| Compound | Space group | Case | Method | Result |
|---|---|---|---|---|
| trigonal V<sub>2</sub>Ta<sub>2</sub>CN | P3m1 | on the lattice of Ta2Nb2CN | r2SCAN | c-axis resistivity–mean free path product 14.51 10⁻¹⁶ Ω m² |
| cubic GaCa<sub>3</sub>O | Pm-3m | - | r2SCAN | density of electronic states g(E) within roughly 0.2 eV on either side of the Fermi level 0.659 states/eV per atom |